DFT results

RbTlGa2Te3 (#12)
functional: r2SCAN+rVV10
rigidity modulus: 14 GPa
elastic modulus: 35 GPa

CaMg3O4 (Pm-3m)
functional: DFT-r2SCAN
rigidity modulus: 111 GPa
elastic modulus: 267 GPa

Ca2WO5 (#33)
functional: r2SCAN+U
rigidity modulus: 48 GPa
elastic modulus: 126 GPa

Ti4NbN4 (#8)
functional: DFT-r2SCAN
rigidity modulus: 143 GPa
elastic modulus: 360 GPa

Tl2Hg2ZnS4 (#60)
functional: r2SCAN+rVV10
rigidity modulus: 11 GPa
elastic modulus: 29 GPa

IrVO4 (#109)
functional: r2SCAN+U
rigidity modulus: 94 GPa
elastic modulus: 252 GPa

ScPd2Ge (Fm-3m)
functional: DFT-PBEsol
rigidity modulus: 13 GPa
elastic modulus: 37 GPa

ScPd5As (#123)
functional: DFT-r2SCAN
rigidity modulus: 61 GPa
elastic modulus: 163 GPa